formula  symmetry  system  functional  remark  result
homoepitaxial Ru adatom at the A step of Ru(0001) (square microfacet, In in every third edge site)  -  -  transition-state theory on RPBE with PBEsol's prefactor  the same calculation in r2SCAN+rVV10 missed its lab check on barriers; the adatom is metastable, as it's lower once it enters or rearranges the surface; the added element's arrangement is assumed; the prefactor is assumed, and may be tenfold off  single-path rate of adatom descent at the step via atomic exchange at 25 °C 16000 s⁻¹; single-path rate of adatom descent at the step via atomic exchange at 100 °C 740000 s⁻¹; single-path rate of adatom descent at the step via atomic exchange at 250 °C 5.9e+07 s⁻¹; single-path rate of adatom descent at the step via atomic exchange at 400 °C 6.8e+08 s⁻¹
GaAs  F-43m  PKA on the As sublattice, T = 0 K, N = 144 atoms, CN = 4 (Ga), PKA direction [-0.08 -1 -0.75], 33° off the PKA→Ga bond vector, impact parameter b = 0.6 Å to As 4.0 Å ahead  r2SCAN molecular dynamics  not checked against measurements  Ed (any lasting lattice damage) 23.7 eV; threshold displacement energy for Frenkel pair formation (not necessarily involving the struck atom) 23.7 eV
CuAl2  I4/mcm  antisite disorder, long-range order parameter 0.74, where 1 is ordered and 0 random, atoms at rest, averaged over directions  r2SCAN + Kubo-Greenwood on PBEsol geometries  not checked against measurements  residual resistivity ρ0 17.2 μΩ cm
an adlayer of C2H4 on Ir(211)  -  1.09 nm² cell  optB88-vdW//rev-vdW-DF2  -  average binding energy per adsorbate at 0.9 per nm², with negative meaning bound -1.94 eV; average binding energy per adsorbate at 1.8 per nm², with negative meaning bound -1.95 eV; average binding energy per adsorbate at 2.7 per nm², with negative meaning bound -1.95 eV; average binding energy per adsorbate at 3.7 per nm², with negative meaning bound -1.80 eV; average binding energy per adsorbate at 5.5 per nm², with negative meaning bound -1.48 eV; average binding energy per adsorbate at 6.4 per nm², with negative meaning bound -1.23 eV